Relaxed structures from a DFT study of the reaction O-AlEt(OH)* + H2O → O-Al(OH)2* + C2H6 (co-reactant's ligand exchange; following O-H* + AlEt3 → O-AlEt2* + C2H6 and then O-AlEt2* + H2O → O-AlEt(OH)* + C2H6; the grafted Al is bonded to one O and one OH of the surface) on α-cristobalite SiO2(101) with 4.9 single silanols per nm²

They can include metastable forms, forms that only their symmetry keeps from distorting, and reference structures, such as a clean host or a free molecule. Many lattices were held, and may come from another functional. Learned potentials proposed many of the starting structures, and made any amorphous part.

A slab (1 Al, 2 C, 23 H, 66 O and 32 Si atoms), relaxed in r2SCAN+rVV10 with the first 40 atoms held:
124
Lattice="12.8567 0 0 -2.0524 12.6918 0 0 0 25" pbc="T T F"
H 7.08 2.814 6
H 3.353 5.987 6
H -0.375 9.16 6
H 8.755 12.333 6
H 1.73 0.184 6.474
H 10.859 3.357 6.474
H 7.132 6.53 6.474
H 3.405 9.703 6.474
O 5.86 1.102 7.332
O 2.133 4.275 7.332
O 11.262 7.448 7.332
O 7.535 10.621 7.332
Si 6.589 2.542 7.355
Si 2.862 5.715 7.355
Si -0.866 8.888 7.355
Si 8.264 12.061 7.355
Si 2.254 0.295 7.843
O 9.267 0.518 7.774
Si 11.383 3.467 7.843
O 5.539 3.691 7.774
Si 7.656 6.64 7.843
O 1.812 6.864 7.774
Si 3.929 9.813 7.843
O 10.941 10.037 7.774
O 0 2.816 7.898
O 9.129 5.989 7.898
O 5.402 9.162 7.898
O 1.675 12.335 7.898
Si 5.232 0.017 8.345
O 2.383 1.84 8.29
Si 1.505 3.19 8.345
O 11.512 5.013 8.29
Si 10.634 6.363 8.345
O 7.785 8.186 8.29
Si 6.907 9.536 8.345
O 4.058 11.358 8.29
O 7.806 2.577 8.414
O 4.078 5.75 8.414
O 0.351 8.923 8.414
O 9.481 12.096 8.414
Si 9.11 1.722 8.846
Si 1.647 8.064 8.849
Si 10.775 11.236 8.849
O 10.409 2.68 8.864
Si 5.379 4.892 8.853
O 6.679 5.851 8.865
O 2.956 9.014 8.869
O -0.773 12.186 8.868
O 5.261 0.653 9.825
O 1.564 3.823 9.829
O 10.693 7.014 9.816
O 6.878 10.157 9.846
O 8.955 1.144 10.346
O 1.42 7.47 10.334
O 10.513 10.657 10.332
O 5.204 4.313 10.353
O 0.209 2.068 11.217
O 9.243 5.313 11.177
Si 4.641 0.359 11.285
Si 0.939 3.513 11.28
Si 10.035 6.723 11.252
Si 6.325 9.912 11.344
O 1.882 11.599 11.254
O 5.544 8.49 11.374
O -0.122 4.678 11.639
O 9.01 7.91 11.614
O 3.589 1.526 11.66
O -0.264 10.14 11.846
Si -1.738 10.787 11.828
O 5.321 11.092 11.813
Si 9.501 1.372 11.854
Si 5.712 4.476 11.884
Si 1.939 7.629 11.856
O 3.418 6.992 12.002
O 10.96 0.731 12.082
O 7.2 3.884 12.089
O 9.622 2.937 12.23
Si 8.741 4.285 12.33
O 5.808 6.037 12.309
O 2.084 9.173 12.298
Si 1.226 10.559 12.327
O -1.596 12.336 12.268
O 5.842 0.456 12.367
Si 12.517 1.044 12.356
O 2.093 3.538 12.415
O 11.196 6.701 12.378
Si 4.929 7.386 12.385
O 7.549 9.939 12.397
O 8.455 0.628 12.828
Si 3.409 2.67 12.798
O 4.697 3.654 12.833
Si -0.352 5.829 12.755
O 0.929 6.817 12.829
Si 8.834 9.032 12.769
O 10.141 9.983 12.84
Si 5.121 12.349 12.811
O -0.121 1.735 13.818
O 8.947 4.994 13.787
O 1.255 11.203 13.772
O 4.923 7.984 13.914
H 9.847 4.942 14.144
H 0.776 1.668 14.177
O 3.094 2.018 14.248
O -0.71 5.135 14.187
O 8.498 8.313 14.188
H -0.358 4.25 14.338
H 8.767 7.39 14.278
H 5.789 8.094 14.328
O 4.881 11.846 14.348
H 3.681 1.336 14.624
H 3.513 9.086 14.801
H 4.146 10.526 14.826
H 4.192 12.369 14.842
H -0.676 9.323 15.173
O 3.406 9.963 15.21
Al 1.861 11.039 15.377
H 0.653 8.259 15.612
O 2.664 12.605 15.636
C -0.049 9 16.011
H 4.834 0.245 16.529
H -0.7 8.467 16.714
C 0.674 10.195 16.665
H -0.071 10.904 17.048
H 1.227 9.852 17.549

A slab (1 Al, 2 C, 23 H, 66 O and 32 Si atoms), relaxed in r2SCAN+rVV10 with the first 40 atoms held:
124
Lattice="12.8567 0 0 -2.0524 12.6918 0 0 0 25" pbc="T T F"
H 7.08 2.814 6
H 3.353 5.987 6
H -0.375 9.16 6
H 8.755 12.333 6
H 1.73 0.184 6.474
H 10.859 3.357 6.474
H 7.132 6.53 6.474
H 3.405 9.703 6.474
O 5.86 1.102 7.332
O 2.133 4.275 7.332
O 11.262 7.448 7.332
O 7.535 10.621 7.332
Si 6.589 2.542 7.355
Si 2.862 5.715 7.355
Si -0.866 8.888 7.355
Si 8.264 12.061 7.355
Si 2.254 0.294 7.843
O 9.266 0.518 7.774
Si 11.383 3.467 7.843
O 5.539 3.691 7.774
Si 7.656 6.64 7.843
O 1.812 6.864 7.774
Si 3.929 9.813 7.843
O 10.942 10.037 7.774
O 0 2.816 7.898
O 9.129 5.989 7.898
O 5.402 9.162 7.898
O 1.675 12.335 7.898
Si 5.232 0.017 8.345
O 2.383 1.84 8.29
Si 1.505 3.19 8.345
O 11.512 5.013 8.29
Si 10.634 6.363 8.345
O 7.785 8.186 8.29
Si 6.907 9.536 8.345
O 4.058 11.358 8.29
O 7.806 2.577 8.414
O 4.078 5.75 8.414
O 0.351 8.923 8.414
O 9.48 12.096 8.414
Si 1.646 8.064 8.844
Si 9.107 1.719 8.858
O 10.408 2.677 8.866
Si 5.377 4.89 8.854
O 6.677 5.853 8.867
O 2.958 9.011 8.87
Si 10.787 11.239 8.853
O -0.774 12.2 8.864
O 5.248 0.702 9.805
O 1.542 3.854 9.81
O 10.652 7.014 9.824
O 6.886 10.139 9.846
O 5.194 4.307 10.35
O 1.394 7.459 10.317
O 8.946 1.146 10.367
O 10.639 10.653 10.351
O 0.093 2.184 11.215
O 9.206 5.36 11.245
O 1.84 11.669 11.194
Si 4.59 0.434 11.252
Si 0.88 3.599 11.252
Si 10.009 6.766 11.278
Si 6.324 9.953 11.344
O 5.546 8.541 11.481
O 3.549 1.603 11.636
O -0.148 4.801 11.582
O 9.003 7.974 11.656
O 5.302 11.153 11.704
Si 1.931 7.662 11.824
Si 9.452 1.377 11.894
Si 5.674 4.487 11.887
Si -1.674 10.889 11.866
O 3.396 6.979 11.956
O 7.158 3.896 12.116
O -0.206 10.281 12.11
O 10.918 0.763 12.158
O 2.131 9.215 12.185
O -1.594 12.461 12.212
O 5.796 0.505 12.339
O 9.556 2.945 12.258
O 5.783 6.052 12.288
Si 12.477 1.137 12.367
O 2.041 3.63 12.369
Si 8.694 4.306 12.373
O 11.176 6.776 12.396
Si 4.891 7.386 12.394
O 7.56 10.043 12.38
Si 1.358 10.636 12.367
Si -0.362 5.907 12.746
Si 5.044 12.357 12.749
Si 3.329 2.736 12.79
O 4.637 3.702 12.841
O 0.914 6.903 12.832
Si 8.859 9.148 12.761
O 10.145 10.112 12.836
O 8.399 0.607 12.867
O -0.115 1.811 13.825
O 8.888 4.988 13.842
O 1.731 11.276 13.767
O 4.897 7.946 13.94
H 0.807 1.779 14.138
O 2.934 2.106 14.212
H 9.793 4.974 14.186
O -0.699 5.177 14.162
O 8.569 8.544 14.245
O 4.642 11.708 14.224
H -0.322 4.301 14.311
H 8.626 7.59 14.37
H 4.258 7.554 14.546
H 5.337 11.04 14.642
H 3.582 1.518 14.711
H 5.775 9.167 14.797
H 2.487 8.59 14.97
H 7.109 9.888 15.028
Al 2.888 11.621 15.014
O 6.161 9.976 15.199
O 4.624 0.59 15.458
H 1.147 9.135 15.929
C 2.222 8.943 15.974
H 5.064 1.017 16.193
C 3.006 10.207 16.369
H 4.05 9.946 16.584
H 2.37 8.111 16.674
H 2.614 10.58 17.325

A slab (1 Al, 2 C, 21 H, 65 O and 32 Si atoms), relaxed in r2SCAN+rVV10 with the first 40 atoms held:
121
Lattice="12.8567 0 0 -2.0524 12.6918 0 0 0 25" pbc="T T F"
H 7.08 2.814 6
H 3.353 5.987 6
H -0.375 9.16 6
H 8.755 12.333 6
H 1.73 0.184 6.474
H 10.859 3.357 6.474
H 7.132 6.53 6.474
H 3.405 9.703 6.474
O 5.86 1.102 7.332
O 2.133 4.275 7.332
O 11.262 7.448 7.332
O 7.535 10.621 7.332
Si 6.589 2.542 7.355
Si 2.862 5.715 7.355
Si -0.866 8.888 7.355
Si 8.264 12.061 7.355
Si 2.254 0.294 7.843
O 9.266 0.518 7.774
Si 11.383 3.467 7.843
O 5.539 3.691 7.774
Si 7.656 6.64 7.843
O 1.812 6.864 7.774
Si 3.929 9.813 7.843
O 10.942 10.037 7.774
O 0 2.816 7.898
O 9.129 5.989 7.898
O 5.402 9.162 7.898
O 1.675 12.335 7.898
Si 5.232 0.017 8.345
O 2.383 1.84 8.29
Si 1.505 3.19 8.345
O 11.512 5.013 8.29
Si 10.634 6.363 8.345
O 7.785 8.186 8.29
Si 6.907 9.536 8.345
O 4.058 11.358 8.29
O 7.806 2.577 8.414
O 4.078 5.75 8.414
O 0.351 8.923 8.414
O 9.48 12.096 8.414
Si 10.771 11.239 8.842
Si 9.104 1.719 8.852
O 10.411 2.671 8.867
Si 5.382 4.895 8.851
O 6.683 5.851 8.864
Si 1.651 8.066 8.856
O 2.955 9.02 8.867
O -0.772 12.183 8.873
O 5.233 0.625 9.847
O 1.549 3.794 9.841
O 10.692 7.007 9.821
O 6.959 10.179 9.821
O 8.893 1.151 10.348
O 10.474 10.664 10.323
O 5.214 4.327 10.351
O 1.46 7.503 10.36
O 9.321 5.244 11.192
O 5.534 8.474 11.203
Si 4.647 0.364 11.333
O 0.177 2.058 11.265
Si 0.935 3.493 11.301
Si 10.054 6.686 11.26
Si 6.315 9.893 11.267
O 1.812 11.633 11.317
O 8.99 7.843 11.626
O 5.294 11.078 11.638
O 3.633 1.556 11.737
O -0.12 4.67 11.65
O -0.328 10.119 11.845
Si 11.054 10.768 11.819
Si 9.436 1.305 11.866
Si 5.731 4.53 11.874
Si 1.958 7.666 11.894
O 10.911 0.661 11.991
O 7.208 3.914 12.085
O 3.448 7.078 12.083
O 9.577 2.859 12.299
Si 8.758 4.248 12.35
O 5.847 6.094 12.273
Si 4.99 7.458 12.347
Si 1.148 10.573 12.343
O -1.653 12.302 12.33
O 5.845 0.365 12.414
Si 12.44 1.016 12.358
O 2.092 3.529 12.425
O 11.22 6.713 12.382
O 2.026 9.214 12.361
O 7.491 9.874 12.382
O 8.426 0.519 12.845
Si 3.451 2.736 12.844
O 4.698 3.761 12.831
Si -0.332 5.831 12.758
O 0.95 6.812 12.833
Si 8.783 8.982 12.756
O 10.083 9.954 12.833
Si 5.109 12.2 12.799
O -0.257 1.686 13.832
O 8.971 4.988 13.794
O 5.156 8.178 13.805
O 1.048 11.232 13.804
H 9.874 4.941 14.144
O -0.693 5.149 14.197
H 6.051 8.184 14.17
O 8.467 8.274 14.189
H 4.807 10.537 14.242
O 4.951 11.491 14.246
H 8.689 7.335 14.254
H 0.33 1.197 14.438
O 3.367 2.198 14.357
H -0.317 4.274 14.356
H 2.68 1.577 14.643
H 0.305 8.407 14.888
H 11.446 8.705 15.157
Al 0.159 11.402 15.223
O 1.583 0.308 15.461
C -0.44 8.628 15.657
H 1.273 0.557 16.336
H -0.482 7.758 16.319
C -0.094 9.915 16.432
H 0.85 9.77 16.976
H -0.849 10.124 17.198

A slab (1 Al, 17 H, 66 O and 32 Si atoms), relaxed in r2SCAN+rVV10 with the first 40 atoms held:
116
Lattice="12.8567 0 0 -2.0524 12.6918 0 0 0 25" pbc="T T F"
H 7.08 2.814 6
H 3.353 5.987 6
H -0.375 9.16 6
H 8.755 12.333 6
H 1.73 0.184 6.474
H 10.859 3.357 6.474
H 7.132 6.53 6.474
H 3.405 9.703 6.474
O 5.86 1.102 7.332
O 2.133 4.275 7.332
O 11.262 7.448 7.332
O 7.535 10.621 7.332
Si 6.589 2.542 7.355
Si 2.862 5.715 7.355
Si -0.866 8.888 7.355
Si 8.264 12.061 7.355
Si 2.254 0.294 7.843
O 9.266 0.518 7.774
Si 11.383 3.467 7.843
O 5.539 3.691 7.774
Si 7.656 6.64 7.843
O 1.812 6.864 7.774
Si 3.929 9.813 7.843
O 10.942 10.037 7.774
O 0 2.816 7.898
O 9.129 5.989 7.898
O 5.402 9.162 7.898
O 1.675 12.335 7.898
Si 5.232 0.017 8.345
O 2.383 1.84 8.29
Si 1.505 3.19 8.345
O 11.512 5.013 8.29
Si 10.634 6.363 8.345
O 7.785 8.186 8.29
Si 6.907 9.536 8.345
O 4.058 11.358 8.29
O 7.806 2.577 8.414
O 4.078 5.75 8.414
O 0.351 8.923 8.414
O 9.48 12.096 8.414
Si 1.645 8.062 8.845
Si 9.107 1.72 8.855
O 10.409 2.674 8.868
Si 5.378 4.896 8.861
O 6.684 5.847 8.865
O 2.954 9.014 8.869
Si 10.783 11.238 8.853
O -0.774 12.197 8.864
O 5.238 0.673 9.82
O 1.541 3.829 9.824
O 10.651 7.006 9.823
O 6.954 10.151 9.837
O 1.392 7.444 10.313
O 10.605 10.658 10.348
O 8.924 1.15 10.363
O 5.183 4.381 10.382
O 0.069 2.164 11.22
O 9.207 5.33 11.236
O 1.74 11.677 11.207
Si 4.55 0.411 11.255
Si 0.865 3.576 11.262
Si 9.986 6.754 11.267
O 5.508 8.469 11.252
Si 6.311 9.873 11.284
O 3.561 1.617 11.643
O -0.158 4.784 11.586
O 8.968 7.957 11.616
O 5.275 11.086 11.598
Si 1.896 7.66 11.831
Si 9.408 1.362 11.897
Si 5.635 4.565 11.931
Si 11.096 10.872 11.88
O 3.366 7.01 12.009
O -0.296 10.25 12.128
O 10.878 0.766 12.163
O 7.115 3.962 12.153
O 2.064 9.223 12.167
O -1.648 12.443 12.241
O 9.47 2.92 12.3
O 5.756 0.414 12.352
Si 12.438 1.128 12.375
O 2.006 3.585 12.405
Si 8.665 4.319 12.388
O 5.725 6.115 12.405
O 11.149 6.764 12.389
Si 4.864 7.483 12.369
O 7.44 9.902 12.436
Si 1.262 10.62 12.362
Si -0.392 5.895 12.743
Si 5.031 12.266 12.653
O 8.357 0.533 12.835
Si 3.329 2.736 12.807
O 0.876 6.899 12.832
Si 8.798 9.071 12.791
O 10.027 10.117 12.825
O 4.602 3.737 12.855
O 4.949 8.358 13.747
O -0.167 1.816 13.831
O 8.879 5.02 13.844
O 1.627 11.239 13.779
O 4.616 11.498 14.099
H 0.742 1.758 14.168
O 2.984 2.072 14.232
H 9.791 5.051 14.169
O -0.733 5.163 14.157
O 8.683 8.375 14.242
H -0.386 4.271 14.286
H 8.496 7.43 14.274
H 5.039 10.634 14.263
H 4.326 8.23 14.471
H 3.622 1.474 14.701
Al 2.882 11.49 14.924
O 4.691 0.409 15.503
O 3.323 10.144 15.9
H 5.21 0.801 16.206
H 2.73 9.736 16.529

A slab (1 Al, 17 H, 66 O and 32 Si atoms), relaxed in r2SCAN+rVV10 with the first 40 atoms held:
116
Lattice="12.8567 0 0 -2.0524 12.6918 0 0 0 25" pbc="T T F"
H 7.08 2.814 6
H 3.353 5.987 6
H -0.375 9.16 6
H 8.755 12.333 6
H 1.73 0.184 6.474
H 10.859 3.357 6.474
H 7.132 6.53 6.474
H 3.405 9.703 6.474
O 5.86 1.102 7.332
O 2.133 4.275 7.332
O 11.262 7.448 7.332
O 7.535 10.621 7.332
Si 6.589 2.542 7.355
Si 2.862 5.715 7.355
Si -0.866 8.888 7.355
Si 8.264 12.061 7.355
Si 2.254 0.294 7.843
O 9.266 0.518 7.774
Si 11.383 3.467 7.843
O 5.539 3.691 7.774
Si 7.656 6.64 7.843
O 1.812 6.864 7.774
Si 3.929 9.813 7.843
O 10.942 10.037 7.774
O 0 2.816 7.898
O 9.129 5.989 7.898
O 5.402 9.162 7.898
O 1.675 12.335 7.898
Si 5.232 0.017 8.345
O 2.383 1.84 8.29
Si 1.505 3.19 8.345
O 11.512 5.013 8.29
Si 10.634 6.363 8.345
O 7.785 8.186 8.29
Si 6.907 9.536 8.345
O 4.058 11.358 8.29
O 7.806 2.577 8.414
O 4.078 5.75 8.414
O 0.351 8.923 8.414
O 9.48 12.096 8.414
Si 10.774 11.238 8.845
Si 9.107 1.716 8.857
O 10.408 2.675 8.865
Si 5.379 4.894 8.851
O 6.683 5.846 8.869
Si 1.65 8.069 8.859
O 2.959 9.015 8.865
O -0.775 12.191 8.868
O 5.318 0.671 9.814
O 1.531 3.796 9.843
O 10.652 6.997 9.83
O 6.921 10.167 9.83
O 10.515 10.653 10.323
O 8.938 1.127 10.351
O 5.169 4.329 10.355
O 1.442 7.538 10.373
O 1.867 11.582 11.12
Si 4.662 0.317 11.235
O 0.071 2.148 11.307
Si 0.876 3.546 11.29
O 9.283 5.305 11.285
Si 10.026 6.744 11.295
O 5.547 8.475 11.292
Si 6.319 9.903 11.302
O 3.585 1.494 11.568
O -0.099 4.766 11.659
O 8.994 7.925 11.665
O 5.287 11.083 11.69
Si 11.103 10.813 11.819
Si 9.427 1.313 11.888
Si 5.704 4.497 11.875
Si 1.952 7.721 11.904
O -0.276 10.178 11.871
O 7.176 3.879 12.044
O 10.896 0.678 12.126
O 3.426 7.084 12.057
O -1.613 12.374 12.23
O 9.557 2.878 12.266
O 5.758 6.035 12.346
Si 1.214 10.647 12.293
O 5.774 0.378 12.4
Si 12.445 1.042 12.398
O 2.078 3.518 12.396
Si 8.712 4.251 12.381
O 11.215 6.773 12.392
Si 4.963 7.443 12.401
O 2.063 9.266 12.372
O 7.508 9.932 12.392
Si 3.416 2.667 12.639
O 8.37 0.55 12.839
O 4.688 3.621 12.811
Si -0.337 5.912 12.785
Si 8.822 9.077 12.803
O 10.121 10.039 12.836
Si 5.055 12.225 12.82
O 0.939 6.898 12.864
O 1.238 11.501 13.635
O -0.096 1.672 13.87
O 8.788 4.875 13.872
O 5.205 8.043 13.891
O 3.124 1.852 14.098
H 4.935 8.952 14.079
H 9.648 5.15 14.211
O -0.66 5.208 14.217
O 4.809 11.516 14.247
H -0.414 4.283 14.327
O 8.666 8.462 14.289
H 0.34 1.08 14.52
H 2.308 2.169 14.523
H 7.825 8.038 14.492
Al 3.26 0.059 14.791
H 4.094 11.891 14.812
O 1.723 0.336 15.563
O 2.706 12.67 15.637
H -0.699 12.431 16.215
H 5.015 0.597 16.321
